Calculated properties

gaseous SiCl2(AsH3)⁻, doublet, in loosely held pieces, anion of: (arsine)dichlorosilicon by ωB97X-D3(BJ) => Hirshfeld charge on Si -0.18 e, per-atom Cl Hirshfeld charge -0.33 e, Hirshfeld spin population on the Si atom 0.69, per-atom Cl Hirshfeld spin population 0.08
gaseous SiMe(NH2)2⁺, singlet, cation of: diamido(methyl)silicon by ωB97X-D3(BJ) => Hirshfeld charge on Si 0.70 e, Hirshfeld charge on the CH₃ ligand 0.11 e, charge on each amido ligand (Hirshfeld) 0.10 e
gaseous Si(iBu)F3, name: trifluoro(isobutyl)silane by ωB97X-D3(BJ) => Hirshfeld charge on Si 0.57 e, Hirshfeld charge on the isobutyl ligand 0.01 e, per-atom F Hirshfeld charge -0.20 e
gaseous SiMe2(NH2)⁻, singlet, anion of: amidodimethylsilicon by ωB97X-D3(BJ) => Hirshfeld charge on Si -0.16 e, lowest net Hirshfeld charge of an individual CH₃ ligand -0.30 e, highest Hirshfeld charge on any one methyl ligand -0.28 e, Hirshfeld charge of the amido ligand -0.27 e